We ran Meep, on r2SCAN on orthorhombic Ta3C in Immm, #71 and found that its wire-grid polarizer extinction ratio at 248 nm is 34.1 dB and its optical transmission through the wire-grid polarizer (WGP) at 248 nm is 44 %.
When Ta4C3Se2 in P-3m1 is calculated with Meep, on r2SCAN+D4, the wire-grid polarizer extinction ratio at 248 nm is 41.3 dB and the optical transmission through the wire-grid polarizer (WGP) at 248 nm is 42 %.